DFT results

RhNbO4 (P2/c, monoclinic); r2SCAN + SOC; valence spin splitting: 0.00 meV; valence spin splitting coefficient α: 0.00 eV Å; conduction spin splitting: 0.00 meV; conduction spin splitting coefficient α: 0.00 eV Å
Fe7Sb10O18Br8 (P-1, triclinic); r2SCAN+U+rVV10; mean Bader charge (Fe): 1.41 e; mean Bader charge (Sb): 1.93 e; mean Bader charge (O): -1.32 e; mean Bader charge (Br): -0.68 e